formula  case  theory  remark  result
N on O's site in amorphous In-Zn oxide (In:Zn = 2:1)  at an O site originally bonded to Zn at 2.07 Å, Zn at 2.10 Å, In at 2.17 Å, In at 2.32 Å  r2SCAN  a learned potential made the glass; not checked against measurements, and a related check on crystals missed; a single hole may be bound too weakly; one site in one model; in a larger cell the conduction band may take its electrons  correlation energy U 0.44 eV
V_O centre in the near-interface region of the SiO$_2$/4H-SiC(11-20) system  within a-SiO$_2$, 3.9 Å beyond interface 1, first shell of 2 Si  TASK  one site in one model; not converged with the cell's size; the same calculation in HSE06 missed its lab check  effective correlation energy U_eff at charge state +1 -2.02 eV
substitutional N at the O site in a-InGaZnO with In:Ga:Zn = 2:1:3  first shell of the O site before the defect is introduced: Ga at 1.89 Å, In at 2.09 and 2.19 Å  HISS  a learned potential made the glass; not checked against measurements, and a related check on crystals missed; a single hole may be bound too weakly; one site in one model; may include the glass's own relaxation  correlation energy U 0.45 eV
near-interfacial V_O in model 2 of an amorphous SiO$_2$/InGaZnO$_4$ bilayer, both layers amorphous  d = 0.4 Å from interface 1 into a-SiO$_2$, first shell 2 In / 1 Si  r2SCAN  one site in one model; includes a wider rearrangement of the stack; the same calculation in HSE06 missed its lab check  effective correlation energy U_eff at charge state +1 -0.22 eV
O interstitial in an amorphous Ga-Zn mixed oxide (Ga:Zn = 5:1 by moles of metal)  at a site where it relaxes in charge state 0 to a peroxide ion, with O–Ga bonds of 1.94 and 2.03 Å on one O and 1.91 and 2.08 Å on the other  HSE06  a learned potential made the glass; not checked against measurements, and a related check on crystals missed; a single hole may be bound too weakly; one site in one model; a lower form of another sort isn't counted  correlation energy U -0.97 eV
interstitial H atom in the vicinity of the a-Al$_2$O$_3$/a-In$_3$GaZn$_2$O$_8$ interface  z = 3.2 Å into a-Al$_2$O$_3$ (z = 0 at interface 1), nearest bonded atoms 1 O at q = +1, 2 Al and 1 Zn at q = -1  r2SCAN  one site in one model; its depth differs with its charge; the same calculation in HSE06 missed its lab check  effective correlation energy U_eff at charge state 0 -2.88 eV
oxygen vacancy near the a-ZrO$_2$/a-Al$_2$O$_3$ interface  within a-ZrO$_2$, 5.4 Å beyond interface 1, first shell of 3 Zr  TASK  one site in one model; a lower structure may be missing; the same calculation in HSE06 missed its lab check  effective correlation energy U_eff at charge state +1 -0.02 eV
near-interface hydrogen interstitial in a-Al$_2$O$_3$/bixbyite-In$_2$O$_3$(001)  7.3 Å into the bixbyite In2O3 from interface 1, bonded to 1 O at charge +1, bonded to 2 In at charge -1  r2SCAN  one site in one model; its depth differs with its charge; the same calculation in HSE06 missed its lab check  effective correlation energy U_eff at charge state 0 -2.81 eV
one N atom replacing one O atom in amorphous In-Zn oxide (In:Zn atomic ratio 1:5)  avg. over sites  DD-PBE0  a learned potential made the glass; not checked against measurements, and a related check on crystals missed; a single hole may be bound too weakly  correlation energy U -0.29 eV
SiO2 on Si(110)  Si dangling bond (backed by three Si, a centre of the Pb family) near the interface, 1.0 Å into the Si from interface 1  HSE06  one site in one model; this method failed its lab check  effective correlation energy U_eff at charge state 0 0.85 eV
N occupying the oxygen site in a-Ga$_2$O$_3$  O site, originally CN = 3 with r(O–Ga) = 1.86, 1.90, 1.92 Å  HSE06 (relaxed in HSE06)  a learned potential made the glass; not checked against measurements, and a related check on crystals missed; one site in one model  correlation energy U -0.24 eV
O_i in a-InGaZnO$_4$ (quench rate 3 K/ps)  at a site where it rests at charge 0 as a peroxide ion, with O bonded to Zn at 2.08 Å, Ga at 2.20 Å, Zn at 2.21 Å, and O bonded to Ga at 1.93 Å, In at 2.20 Å  DD-PBE0  a learned potential made the glass; not checked against measurements, and a related check on crystals missed; a single hole may be bound too weakly; one site in one model  correlation energy U 0.06 eV